Calculated properties

Crystal  Space group  Theory  Remark  Result
tetragonal intermetallic Zr4CoZn  P4/mcc  DFT-r2SCAN  -  Curie Weiss temperature 30 K
orthorhombic MgMo2O5 (magnesium molybdenum oxide)  Cmcm  DFT-r2SCAN  -  Curie Weiss temperature -6.0 K; magnon bandwidth 142 meV; slowest magnon speed 2.7 km/s
orthorhombic MnGaAlO4 (manganese gallium aluminum oxide)  Cmcm  DFT-r2SCAN  -  Curie Weiss temperature -150 K
tetragonal YMn2Si2C  P4/mmm  DFT-r2SCAN  -  Curie Weiss temperature -103 K
orthorhombic intermetallic YZrIn2  Pmmm  DFT-r2SCAN  -  Curie Weiss temperature 222 K
NbMn4Ir  F-43m  DFT-r2SCAN  -  Curie Weiss temperature -2380 K
YHfSi  P4/nmm  DFT-r2SCAN  -  Curie Weiss temperature 10 K
tetragonal intermetallic ThMn4Al8  I4/mmm  DFT-r2SCAN  With all its spins parallel, the crystal lies 8.0 meV per spin above this order in r2SCAN, which is far more than in the model. So its spins don't follow the model, and none of these values can be relied on  Curie Weiss temperature 1480 K
CoRhSb2  Pnnm  DFT-r2SCAN  -  Curie Weiss temperature 47 K
V3Zn4  P63/m  DFT-r2SCAN  The state that began with all its spins parallel has moments of quite other sizes, and lies 44 meV per spin above this order in r2SCAN, which is far less than in the model. So its spins don't follow the model, and none of these values can be relied on  Curie Weiss temperature -1410 K
hexagonal intermetallic ScZr3Ti2  P-62m  DFT-r2SCAN  The state that began with all its spins parallel has lost its moments, and lies 25 meV per spin above this order in r2SCAN, which is far less than parallel spins do in the model. So its spins don't follow the model, and none of these values can be relied on  Curie Weiss temperature -185 K
orthorhombic Ag3RuBr8 (silver ruthenium bromide)  C222  DFT-r2SCAN  -  Curie Weiss temperature 19 K
tetragonal intermetallic V2MoAu  P4/nmm  DFT-r2SCAN  -  Curie Weiss temperature 49 K
tetragonal intermetallic NbV2Sn  P4/mmm  DFT-r2SCAN  The state that began with all its spins parallel has moments of quite other sizes, and lies 89 meV per spin above this order in r2SCAN, which is far more than in the model. So its spins don't follow the model, and none of these values can be relied on  Curie Weiss temperature 923 K